Within MACE-MPA-0 (machine-learned potential), Re on the Ge site (Re_Ge) in Hf3Ge2 (space group P4/mbm) (1 of 12 replaced) is found to have an energy of substitution of 1.89 eV.
Within DFT-LDA, Au on the Pd site (Au_Pd) (8-fold site) in Ga4Pd3Ba (space group P4/mmm) (doped with 8.33% gold) is found to have an average DOS within approximately ±0.4 eV of the Fermi level of 0.450 states/eV per atom.
Within r2SCAN meta-GGA, In4NAs2Bi (space group Cm) is found to have a unit cell dimension a of 7.236 Å, a lattice parameter b of 4.192 Å, a lattice parameter c of 14.29 Å, a ρ of 6.377 g/cc, a mean NN distance of 2.508 Å and an avg. distance from Bi to its 4 NNs of 2.880 Å.
Cd on the Ga site (Cd_Ga) in TlSe-type In0.5Ga0.5Te (1 of 8 replaced) was studied in optB86b-vdW (remark: doubtful: it includes the strain energy of another functional's geometry), where its energy of substitution equals 0.08 eV.
Ge10Sn3SiC2 (space group Cm) was studied in PET-MAD-S 1.6 (machine-learned potential), where its enthalpy of formation equals 0.33 eV atom⁻¹.
A two-dimensional structure of TiPt3TeSe7 (space group Cm) (1-layer-thick film) was studied in HSE06+D3(BJ) (remark: doubtful: it includes the strain energy of another functional's geometry), where its enthalpy of formation equals -0.42 eV atom⁻¹.
Within HSE06 hybrid DFT, a neutral interstitial Li atom (Li_i) in GaRuF6 (space group R-3) (32 atoms/cell) is found to have a calculated HOMO-LUMO gap of 0.050 eV, a net μ_spin per cell of 3 μ_B and a highest spin moment of any atom of 0.618 μ_B.
V substituting for Zr in K2Li2ZrTe4 (space group C222) (1 in 4) was studied in DFT (PBEsol), where its net μ_spin per cell equals 1 μ_B and its highest spin moment of any atom equals 1.063 μ_B.
Cd substituting for Mn in MnFe7 (space group I4/mmm) (1 in 4) was studied in PBEsol+DMFT, where its maximum long-time d-shell magnetic moment in the paramagnetic phase equals 3.100 μ_B and its largest instantaneous d-shell moment m_inst equals 3.391 μ_B.
Br on the I site (Br_I) (2-fold site) in a sheet of ScOI (scandium oxyiodide) (doped with 12.5% bromine) was studied in DFT (PBEsol) (remark: doubtful), where its ionization potential (IP) equals 5.74 eV.
Within HSE06 hybrid DFT, the (010) surface plane of Al2GaNiPd2Hf3 (space group Amm2) (d_slab = 12.2 Å) is found to have a calculated Eg of 0.00 eV.
Within r2SCAN meta-GGA, a neutral Pt vacancy defect (Vac_Pt) (8-fold site) in CaCu5-type Pt5Sr (Sr-rich limit, 36-atom supercell) is found to have a defect formation energy of 1.30 eV.
The (110) surface plane of ordered Hf0.8Ti0.2N (space group I4/m) (d_slab = 14.9 Å) was studied in MS-B86bl, where its average DOS within approximately ±0.2 eV of the Fermi level equals 0.400 states/eV per atom.
Within AM05, Sr substituting for Cs in CsMg2Zn2As3 (space group P-4m2) (1 in 4) is found to have a calculated largest energy gap near the Fermi level of 0.754 eV and a calculated HOMO-LUMO gap of 0.000 eV.
The (010) surface plane of TaTlSe3 (space group Pnma) (d_slab = 5.4 Å) was studied in r2SCAN meta-GGA, where its ionization potential (IP) equals 6.08 eV.
Within r2SCAN+D3(BJ), a two-dimensional structure of CoNbTe2 (space group Cmce) (1-layer-thick film) is found to have an enthalpy of formation of -0.26 eV atom⁻¹.